{"formula": "LiF", "sg": "Fm-3m, No. 225", "case": "in tension along [111], other stresses relaxed", "xc": "DFT (r2SCAN)", "distance between the Li-F neighbours that the load stretches most (at 0% tensile strain) [Å]": 1.995, "distance between the Li-F neighbours that the load stretches most (at 1% tensile strain) [Å]": 1.999, "distance between the Li-F neighbours that the load stretches most (at 2.5% tensile strain) [Å]": 2.006, "distance between the Li-F neighbours that the load stretches most (at 5% tensile strain) [Å]": 2.020, "distance between the Li-F neighbours that the load stretches most (at 7.5% tensile strain) [Å]": 2.034, "distance between the Li-F neighbours that the load stretches most (at 10% tensile strain) [Å]": 2.050}